Calculated properties

PBE run on PdNi₃Si₄ (space group P2₁/m, no. 11) finished: density of states within about 0.4 eV of the Fermi level = 0.307 states/eV per atom, shear modulus (Hill average) = 73.52 GPa, Young's modulus (Hill average) = 191.5 GPa, Poisson's ratio (Hill average) = 0.302, longitudinal speed of sound in a polycrystal = 6.404 km/s, transverse speed of sound in a polycrystal = 3.410 km/s
PBEsol run on GaAl₂As₃ (space group C2/m, no. 12), substitutional lead impurity at the aluminum site (Pb(Al)), site fraction 1/10 finished: density of states within about 0.4 eV of the Fermi level = 0.431 states/eV per atom